HfZrO4 [Pc, monoclinic], Hf-site Pt (PtHf), polar orthorhombic phase, Hf and Zr in alternate (001) planes, charge -3, spin 1/2, about C1 symmetry, nucleus: O with 1 Hf at 1.99 Å, 1 Zr at 2.07 Å and 1 Pt at 2.26 Å, 2.26 Å from the atom with the most spin by PBEsol on HSE06 geometries (remark: this charge is never the stable one) → ¹⁷O A_iso -85.3 MHz, uniaxial hyperfine constant b of the oxygen-17 nucleus (A∥ = a + 2b) -22.6 MHz, CQ(¹⁷O) -3.87 MHz, N↑ − N↓ in the atom's Voronoi cell 0.150 electrons
AlN, defect pair of Al-site Mg and Al-site Y (MgAl–YAl), charge +1, spin 1, about C1 symmetry, nucleus: Y with 5 N at 2.14 to 2.83 Å, part of the defect, 2.19 Å from the atom with the most spin by DD-PBE0 on HSE06 geometries (remark: the isotropic part lacks core polarization) → isotropic HFCC of ⁸⁹Y -10.7 MHz, axial component b of the ⁸⁹Y hyperfine tensor (where A∥ = a + 2b) -7.24 MHz
Ag diffusion in bulk hcp Ru by RPBE (remark: the same calculation in r2SCAN missed its lab check) → activation enthalpy of diffusion, including any defect formation enthalpy 4.45 eV
CaF2 [Fm-3m, cubic], vacancy-assisted diffusion of substitutional Ti on Ca sites, path: the lowest for long-range travel, charge 0 by DFT-PBEsol (remark: not checked against measurements) → migration energy 1.61 eV
interstitial hydrogen near the SiO2/Si(111) heterointerface, 0.1 Å into the amorphous SiO2 from interface 1, bonded to 2 Si at charge +1, bonded to 1 Si at charge -1 by TASK (remark: one site in one model; a metastable level in HSE06; its rebonding leaves an atom further out short of a bond; the same calculation in HSE06 missed its lab check) → Fermi energy relative to the Si VBM at which charge states 0 and -1 are equally stable 0.32 eV
HfO2 [Pca2_1, orthorhombic], defect pair of O-site C and Hf-site Mg (CO–MgHf), charge +1, spin 1/2, on the O site with 3 Hf at a mean 2.10 Å, about C1 symmetry, nucleus: O with 1 C at 1.41 Å, 2 Hf at 2.16 to 2.32 Å and 1 Mg at 2.34 Å, 1.41 Å from the atom with the most spin by r²SCAN on HSE06 geometries (remark: the electron may be partly the host's own; in a test radical the isotropic part was over 25% off the all-electron value) → ¹⁷O A_iso -21.3 MHz, uniaxial hyperfine constant b of the oxygen-17 nucleus (A∥ = a + 2b) -13.3 MHz
a-GaZnO (Ga:Zn = 5:1), O atom (bonded to 3 Ga; 3.73 Å from the defect) at interstitial H (charge -1; as a hydroxyl; nearest metals Ga at 2.3 Å, Ga at 2.5 Å, Ga at 2.6 Å, Zn at 2.7 Å and Ga at 2.9 Å) by DFT-r2SCAN (remark: not checked against measurements; a learned potential made the glass; metals trap two of the electrons; without the cell's charged background, about 0.2 eV higher per unit of positive charge; with the core hole its sign may differ) → initial-state O 1s binding energy relative to the average for oxygen in the defect-free film 0.02 eV, initial-state O 1s core-level shift (CLS) from the same atom's binding energy in the pristine structure -0.05 eV
reaction 2 MoOCl4(g) + 3 H2(g) → Mo(s) + MoO2Cl2(g) + 6 HCl(g) by CCSD(T) with measured sublimation enthalpies → ΔrH(298 K) -1.09 eV
diffusion of the interstitial O along the coincidence interface of Pnma NiSi(010) with two sheets of graphene, matched at 4:21 surface cells, rotated by 12.6°, graphene strained by 2.4% and 1% by r²SCAN+rVV10 (remark: the same calculation in r2SCAN missed its lab check; an idealized interface) → migration barrier along [100] 1.88 eV, migration barrier along [00-1] 1.88 eV
one Sn interstitial in phosphorus-doped silica glass with one P per eight Si, charge 0, mean over cells' lowest sites by PBEsol on r²SCAN geometries (remark: not checked against measurements; the glass is a bond-switching model) → insertion energy relative to bulk Sn 1.44 eV, solution energy relative to an isolated Sn atom -2.13 eV
amorphous Ga2O3, O atom (neighbours Ga at 1.89 Å (which has 3 O), Ga at 1.91 Å (4 O), Ga at 1.92 Å (4 O); 3.58 Å from the defect) at an O vacancy holding one H (charge 0; as H on metal; the missing O was bonded to 4 Ga; nearest metals Ga at 1.7 Å, Ga at 2.2 Å, Ga at 2.2 Å, Ga at 2.3 Å and Ga at 3.4 Å) by DFT-r2SCAN (remark: not checked against measurements; a learned potential made the glass; this form is never the stable one in HSE06) → isotropic component of the ¹⁷O hyperfine tensor -95.0 MHz, principal ¹⁷O hyperfine coupling constant of smallest magnitude -83.0 MHz, ¹⁷O hyperfine coupling Ayy (intermediate-magnitude principal value) -83.0 MHz, largest-magnitude principal value of the ¹⁷O hyperfine tensor -118 MHz
InAl3P4 [P-43m, cubic], B interstitial (B_i), an ordered alloy by DFT-HSE06 (remark: a lower state may be missing; a charge may not be stable; the host's gap may be too narrow; this method missed its lab check) → (+/0) charge transition level above the VBM 1.72 eV, (+/0) charge transition level below the CBM 0.68 eV, (0/-) charge transition level above the VBM 1.89 eV, (0/-) charge transition level below the CBM 0.51 eV
IrO2 [P42/mnm], Ag migration by the vacancy mechanism, on Ir's site, paired with a vacancy of Ir by RPBE on r²SCAN geometries (remark: the same calculation in r2SCAN missed its lab check; a structure wasn't relaxed in its final electronic state) → diffusion activation energy at constant vacancy concentration 3.93 eV
O-site Cl dopant in low-density a-InGaZnO4 (5.24 g/cc), mean over sites by HISS + transition-state theory with r²SCAN prefactors (remark: a learned potential made the glass; not checked against measurements; only 4 of 8 sites gave a value; a lower hop is often missed; one hop doesn't show how mobile it is) → log10 of the Cl jump frequency per second via the lowest-barrier path, q = +1, at 100 °C -9.3, log10 of the Cl jump frequency per second via the lowest-barrier path, q = +1, at 250 °C -2.9, log10 of the Cl jump frequency per second via the lowest-barrier path, q = +1, at 400 °C 0.6
C [Fd-3m, cubic], defect pair of a C interstitial and a H interstitial (C_i–H_i), charge 0, Cs symmetry, atom: the defect's C, with 1 H and 3 C as neighbours by DFT-r2SCAN → largest principal self-force constant with all other atoms frozen 93.4 eV/Å², second-largest eigenvalue of the single-atom Hessian (all other atoms frozen) 70.6 eV/Å², minimum principal value of the onsite force-constant tensor Φii (all other atoms clamped) 61.3 eV/Å²
hexagonal La2O3 [P-3m1], Hf on La's site next to a vacancy of O, charge 0, spin 1/2, on the O site with 4 La at a mean 2.39 Å, about Cs symmetry, nucleus: La with 7 O at 2.36 to 2.69 Å, 3.9 Å from the atom with the most spin, mean of 2 alike by PBEsol on HSE06 geometries (remark: this charge is never the stable one) → N↑ − N↓ in the atom's Voronoi cell 0.008 electrons
SiMe3Cl adsorbed on Ge(111), with one Cl on each top Ge atom, coverage 0.80 per nm², intact by RPBE-D3//r²SCAN+rVV10 (remark: not checked against measurements) → adsorbate binding energy Eb (more negative = stronger binding) -0.30 eV
a-GaZnO (Ga:Zn = 1:2), Ga atom (neighbours O at 1.82, 1.82 and 1.91 Å; H at 1.58 Å; nearest metal Zn at 2.59 Å; 1.58 Å from the defect) at an O vacancy holding one H (charge -1; as H on metal; the missing O was bonded to 1 Ga and 3 Zn; nearest metals Zn at 1.7 Å, Ga at 1.9 Å, Zn at 1.9 Å, Zn at 2.0 Å and Zn at 3.5 Å) by DFT-r2SCAN (remark: not checked against measurements; a learned potential made the glass; it may ionize in a larger cell; metals trap two of the electrons, and in HSE06 such forms are almost never as stable as charge +1; without the cell's charged background, about 0.2 eV higher per unit of positive charge; with the core hole its sign may differ) → initial-state Ga 1s binding energy relative to the average for gallium in the defect-free film -0.33 eV, initial-state Ga 1s core-level shift (CLS) from the same atom's binding energy in the pristine structure -0.15 eV
the reaction Cu(hfac)2(g) + H2(g) → Cu(s) + 2 Hhfac(g), Hhfac: hexafluoroacetylacetone (enol), hfac: hexafluoroacetylacetonate by rev-vdW-DF2 (remark: this method missed its lab check, putting depositions too far uphill) → ΔEel for the reaction -1.05 eV, ΔG at 200 °C with each gas at 1 bar -1.18 eV, ΔG at 300 °C with each gas at 1 bar -1.24 eV, ΔG at 400 °C with each gas at 1 bar -1.29 eV
adsorbate-free W (110) facet, P atom (bonded to 4 W of the surface) of reacted PCl3 (split into P (on W) and 3 × Cl (on W)), coverage 0.88 per nm² by PBEsol ΔSCF on r²SCAN+rVV10 geometries (remark: its lab check passed, but had no case like this; other products may be lower) → binding energy of the P 2p3/2 photoemission line (zero at the Fermi level, calibrated using one measured line) 128.38 eV
a shorted capacitor of polar (Pca21) Hf0.5Zr0.5O2 (001) between Ti-ended TiN(111) electrodes, 8 cation planes thick, ordered alloy, rock-salt TiN strained to fit the film, abrupt single-domain model, polarization counted from cubic fluorite, with 1/2 O removed and 1/2 N added for each outermost cation at its top interface, polarized toward the top interface, planes counted from the interface that the polarization points away from by r²SCAN+rVV10 (remark: not checked against measurements; the film became distorted at an interface) → average Bader charge of the cations in cation plane 1 2.20 e, average Bader charge of the cations in cation plane 2 2.67 e, average Bader charge of the cations in cation plane 3 2.67 e, average Bader charge of the cations in cation plane 4 2.67 e, average Bader charge of the cations in cation plane 5 2.67 e, average Bader charge of the cations in cation plane 6 2.62 e
H2* on bixbyite Y2O3(111) fluorinated with 3.1 bridging F per nm², coverage 0.52 per nm², intact by r²SCAN+rVV10 → net Bader charge of the adsorbate 0.00 e, adsorption-induced vacuum level shift -0.02 eV
reaction AlH3(N(CH3)3)* → AlH3* + N(CH3)3* on Al/Ni-terminated NiAl(110) precovered with 3.0 Me-amd per nm², 1.64 nm² cell, Me-amd: N,N'-dimethylacetamidinate by r²SCAN+rVV10//rev-vdW-DF2 (remark: the same calculation in rev-vdW-DF2 missed its lab check on clean surfaces' barriers; getting through the layer probably has a higher barrier) → activation energy from the adsorbed reactant 0.17 eV, ETS − E(gas-phase reactant) -0.26 eV
Al(111) (clean surface), ordered monolayer of the carboxylic acid C12H24O2 (R-COOH → RCOO* + ½ H2, R = undecyl), 4.84 molecules per nm², 1 per cell by rev-vdW-DF2 (remark: this kind of calculation missed its lab check; such tilts were far too large) → inclination of the molecular tails to the surface normal 34 °